DFT results

[rev-vdW-DF2] Al(CH3)2Cl2* → Al(CH3)2Cl* + Cl* on Al/Cu-terminated θ-CuAl2(101): d(Al–Cl) at the transition state for the bond being cleaved = 2.45 Å, magnitude of the imaginary vibrational wavenumber at the saddle point, slab kept rigid = 70 1/cm, transition-state net Bader charge of the adsorbate = -0.95 e, E_ZPE(TS) − E_ZPE(IS) = -0.01 eV
[rev-vdW-DF2] AlCl3(a) → AlCl2(a) + Cl(a) on Al-terminated Al3Ti(110) predosed to a coverage of 15.0 F atoms/nm², simulation cell of 1.4 nm² in the surface plane (remark: the saddle has no imaginary mode on a rigid slab; the surface itself rearranges; counts from the reactant's rearranged layer; may include a further rebuilding of the surface): d(Al–Cl) at the transition state for the bond being cleaved = 4.37 Å, transition-state net Bader charge of the adsorbate = 0.12 e, E_ZPE(TS) − E_ZPE(IS) = 0.00 eV